DFT results

GaAs [No. 216], fully relaxed (111)[-1-12] shear deformation / r2SCAN meta-GGA / true shear stress (at 21% shear strain): 9.05 GPa / true shear stress (at 24.5% shear strain): 10.1 GPa / true shear stress (at 28% shear strain): 10.6 GPa / true shear stress (at 31.5% shear strain): 10.4 GPa / true shear stress (at 35% shear strain): 9.55 GPa
SiMe2(NMe2)2 adsorbed on bare monoclinic HfO2(-111), molecular adsorbate, areal density 0.76 nm⁻² / r2SCAN+rVV10 (remark: at best metastable, as a reacted form is lower in r2SCAN+rVV10) / net Bader charge on the adsorbate: 0.08 e / vacuum level shift on adsorption: -1.12 eV
beta-Si3N4 [P63/m], interstitial Pt, in its lowest form at each charge / r2SCAN meta-GGA (remark: not checked against measurements) / transition level above valence band (0/-2): 3.32 eV / pressure coefficient of the transition level's height above the valence band (0/-2): 3 meV/GPa / pressure coefficient of the transition level's depth below the conduction band (0/-2): 11 meV/GPa
bare W(110), reaction Mo(CO)6 → Mo(CO)5* + CO* at a full inhibitor layer of 1,2,4-triazole (bound by triazole → C2H3N3*; 2.7 per nm²), 1.48 nm² cell, gas at 10 Pa / transition-state theory on rev-vdW-DF2//r2SCAN+rVV10 (remark: not checked against measurements; an unconfirmed saddle; the product can fall back, so it assumes a further step that takes 1 s; with estimated vibrations) / log10 of the net rate per site in s⁻¹, ignoring competing reactions (150 °C): 2.9 / log10 of the net rate per site in s⁻¹, ignoring competing reactions (250 °C): -0.7 / log10 of the net rate per site in s⁻¹, ignoring competing reactions (350 °C): -3.0
amorphous InGaZnO₄, O atom (bonded to 1 In, 2 Ga and 1 Zn; 2.85 Å from the defect) at interstitial H (charge +1; as a hydroxyl; nearest metals Zn at 2.3 Å, In at 2.5 Å, Zn at 2.6 Å, Ga at 2.6 Å and Zn at 2.8 Å) / HSE06 on r2SCAN geometries (remark: such values missed their lab check; a learned potential made the glass) / quadrupole coupling C_Q of ¹⁷O: -2.17 MHz
aqueous equilibrium [ZrCl(OH)(H2O)6]²⁺ + Cl⁻ + H⁺ ⇌ [ZrCl2(H2O)6]²⁺ + H2O / ωB97M-V/SMD//B3LYP-D4 with no outer waters and a literature proton hydration energy (remark: not checked against measurements, and ωB97M-V/SMD's mean absolute error on binding constants is 8.1 log units) / log10 of the equilibrium constant at 25 °C: -0.2 / standard Gibbs energy of reaction at 25 °C: 1.0 kJ/mol
amorphous SiO₂ surface with an OH density of 4.1 nm⁻², inhibitor layer of phenylphosphonic acid (bound by PhPO3H2 + OH* → PC6H6O3* + H2O), 1.45 nm² periodic slab model / rev-vdW-DF2//r2SCAN+rVV10 (remark: r2SCAN+rVV10 missed its lab check on layers' densities and losses; one patch of a glass that a learned potential made; the slab has a lower form) / saturation coverage (until sites run out or further molecules gain over 0.8 eV less than the first): 2.8 molecules per nm²
CoSi2 [Fm-3m], Li migration by the interstitial mechanism / r2SCAN meta-GGA / Bader charge of Li (at the transition state): 0.83 e / magnetic moment of Li (at the transition state): 0.0 μB / relaxation volume (at the transition state): 11.6 Å³ / shortest Li-Si distance (at the transition state): 2.39 Å / shortest Li-Co distance (at the transition state): 2.58 Å
WSi₂ [No. 139], brittle cleavage parallel to the (110) crystallographic plane, C11b crystal, both fracture surfaces (W+Si)-terminated, layer spacing 2.27 Å at the cleavage plane / RPBE on rescaled r2SCAN geometries (remark: not checked against measurements) / relaxed work of separation (both faces together, in the 1×1 cell): 4.27 J/m² / rigid work of separation (both faces together, unrelaxed): 4.55 J/m² / peak traction (in rigid separation, estimated at r2SCAN's peak opening): 35.6 GPa
Rh self-diffusion along the coincidence interface of Rh(111) with Si-terminated 3C-SiC(111), 4:3 surface unit cells, twist angle 30°, in-plane strain in SiC of 0.7% and 0.7% / r2SCAN meta-GGA (remark: this method missed its lab check; an idealized interface; may depend on the cell's width) / activation energy including any defect formation (along [-101]): 3.06 eV / activation energy including any defect formation (along [1-21]): 3.06 eV
gaseous RuCl2(OH), name: dichloro(hydroxo)ruthenium / ωB97M-V//ωB97X-D3(BJ) (remark: not checked against measurements) / anion vertical detachment energy: 3.77 eV
free pair of neutral selenium and lanthanum atoms, classical trajectories on the repulsive branch of the lowest potential curve found, at the stated c.m. energy / scalar-relativistic r2SCAN (remark: not checked against measurements) / momentum-transfer cross section (at 100 eV): 5.35 Å² / momentum-transfer cross section (at 300 eV): 3.30 Å² / momentum-transfer cross section (at 1000 eV): 1.79 Å² / momentum-transfer cross section (at 3000 eV): 0.942 Å²